{"formula": "Ga3P2Sb", "sg": "Imm2", "xc": "PBEsol+D3", "average volume per atom [Å3/atom]": 22.6}
{"formula": "Ag4Br3Cl", "sg": "Pm-3m", "xc": "r2SCAN meta-GGA", "average volume per atom [Å3/atom]": 23.5}